| Formula | Theory | Remark | Result |
|---|---|---|---|
| single adatom of Cu on W(110) with one quarter of its top-layer sites taken by Pd | PBEsol | not checked against measurements; the added element's arrangement is assumed | hopping diffusion barrier in the easiest direction 0.477 eV; barrier for exchange with a surface atom 0.648 eV |
| single adatom of W on Ru(0001) with one quarter of its top-layer sites taken by In | RPBE | not checked against measurements; the added element's arrangement is assumed | hopping diffusion barrier in the easiest direction 2.149 eV; barrier for exchange with a surface atom 2.201 eV |
| single Cu adatom on the Cu_0.75Ge_0.25 surface alloy on Cu(100) (alloyed in the top layer only) | r²SCAN+rVV10 | not checked against measurements; the added element's arrangement is assumed | hopping diffusion barrier in the easiest direction 0.636 eV; barrier for exchange with a surface atom 0.341 eV |
| a single Ru adatom on Mo(110) with Co in a quarter of its top layer | PBEsol | not checked against measurements; the added element's arrangement is assumed | hopping diffusion barrier in the easiest direction 0.895 eV; barrier for exchange with a surface atom 0.730 eV |
| single Mo adatom on fcc Co(100) | RPBE | the same calculation in r2SCAN+rVV10 missed its lab check on barriers | hopping diffusion barrier in the easiest direction 0.679 eV; barrier for exchange with a surface atom 0.613 eV |
| single iridium adatom on the chlorine-terminated (111) surface of silicon (one chlorine atom per top-layer atom) | HSE06//r²SCAN+rVV10 | the same calculation in r2SCAN+rVV10 missed its lab check on barriers; it lies within the top layers, so is no ordinary adatom; the saddle lies beneath the surface; may depend on the cell and k-mesh | hopping diffusion barrier in the easiest direction 0.435 eV |
| a single Pt adatom on bare AlN(10-10) | PBEsol | the same calculation in r2SCAN+rVV10 missed its lab check on barriers | hopping diffusion barrier in the easiest direction 0.645 eV; hopping diffusion barrier in the second easiest direction 1.578 eV |
| Ir/Ta(110) (single adatom, 3% biaxial tensile strain) | RPBE | not checked against measurements | hopping diffusion barrier in the easiest direction 0.784 eV |
| single Rh atom adsorbed on a two-monolayer pseudomorphic Rh film on Ir(111) | RPBE | not checked against measurements; functionals disagree on its spin; the added element's arrangement is assumed | hopping diffusion barrier in the easiest direction 0.209 eV |
| single Ru adatom on monolayer MoS2 under 3% of biaxial tension | rev-vdW-DF2 | the same calculation in r2SCAN+rVV10 missed its lab check on barriers | hopping diffusion barrier in the easiest direction 0.843 eV |
| single Cu adatom on clean NiAl(110) | r²SCAN+rVV10 | this method missed its lab check on barriers | hopping diffusion barrier in the easiest direction 0.418 eV |
| single Mo_ad on TiN(111) + 1 ML O (adlayer at the next N lattice positions) | RPBE | the same calculation in r2SCAN+rVV10 missed its lab check on barriers; an idealized termination | hopping diffusion barrier in the easiest direction 1.045 eV |